Simulation summary

| Crystal | Space group | Case | Theory | Computed minimum direct band gap [eV] | measured |
|---|---|---|---|---|---|
| half-Heusler CoTiSb | - | biaxially strained by +2.4% in the (001) plane | PBEsol | 1.646 | - |
| AlB3N4 | P-4m2, no. 115 | biaxially strained by -2.25% in the (100) plane | PBE+D3(BJ) | 3.140 | - |
| ZnO | F-43m, no. 216 | biaxially strained by +4.5% in the (111) plane | GW (G₀W₀@PBE) | 1.437 | unstrained ZnO (zinc blende, F-43m): band gap 3.27 eV |
| GaYScN3 | P3m1, no. 156 | - | B3LYP | 3.402 | - |